Simulation summary

GGA-PBEsol gives MgAgSn [F-43m] an E$_{f}$ of -0.20 eV/atom.
PET-OMAD-S (machine-learned potential) predicts that Mo$_{3}$VN$_{4}$ [P-6m2, No. 187] has an E$_{f}$ of -0.77 eV/atom.
SCAN predicts that ZrGeC$_{2}$ [R3m, No. 160] (remark: doubtful: it includes the strain energy of another functional's geometry) has an E$_{f}$ of 0.18 eV/atom.
LDA gives TiSb$_{2}$ (titanium diantimonide) [I4/mcm, No. 140] an E$_{f}$ of -0.48 eV/atom.
GGA-PBEsol predicts that Al$_{3}$P$_{2}$As [I-4m2, No. 119] has an E$_{f}$ of -0.52 eV/atom.
r²SCAN predicts that RuGe2 [I4/mmm] has an E$_{f}$ of 0.11 eV/atom.
Experimentally, CaSi2 (R-3m) has a formation enthalpy of -151.04 kJ/mol. vdW-DF-C09 predicts that CaSi$_{2}$ (calcium disilicide) [Fm-3m, No. 225] has an E$_{f}$ of 0.36 eV/atom.
r²SCAN gives Ba2MgWSe6 [Fm-3m] an E$_{f}$ of -1.23 eV/atom.
RPBE predicts that Al$_{2}$CaGe$_{2}$ [P-3m1, No. 164] (remark: doubtful: it includes the strain energy of another functional's geometry) has an E$_{f}$ of -0.35 eV/atom.
SCAN gives AuAg$_{3}$ [Fm-3m, No. 225] an E$_{f}$ of -0.03 eV/atom.
GGA-PBE predicts that ordered Sc$_{0.5}$Al$_{0.5}$N [P-4m2, No. 115] has an E$_{f}$ of -1.39 eV/atom.
GGA-PBE gives TaGeSi [P4/nmm, No. 129] (remark: doubtful: it includes the strain energy of another functional's geometry) an E$_{f}$ of -0.27 eV/atom.
LDA gives TiZrVN$_{3}$ [I4mm, No. 107] (remark: doubtful: it includes the strain energy of another functional's geometry) an E$_{f}$ of -1.84 eV/atom.
GGA-PBEsol predicts that TiSnHfN$_{3}$ [I4mm, No. 107] has an E$_{f}$ of -0.93 eV/atom.
PET-OMat-S (machine-learned potential) predicts that CuSrP [P6$_{3}$/mmc, No. 194] has an E$_{f}$ of -0.83 eV/atom.
PET-OMat-S (machine-learned potential) predicts that AuCuIn [F-43m] has an E$_{f}$ of -0.02 eV/atom.